Computed values

SnS monolayer (SnS structure type), at +1% biaxial strain, in a form with the cell's two metals shifted opposite ways, on the polar form's lattice by r²SCAN+rVV10 (remark: not checked against measurements) => energy relative to the polar form 81.90 meV per 4-atom cell